DFT results

| compound | symmetry | method | remark | energy of H2S's fragments side by side by a learned potential, which relaxed the structures [eV] |
|---|---|---|---|---|
| rhombohedral SnPb$_{4}$Te$_{5}$(10$\bar{1}$7) | R$\bar{3}$m | PET-MAD, on structures that it relaxed and DFT didn't | on (10−17), S next to Pb and Sn, H to Te | -0.10 |